We ran r2SCAN on Ba2GeN2 (P4_2/mbc) and found that its volume is 22.2 Å³/atom.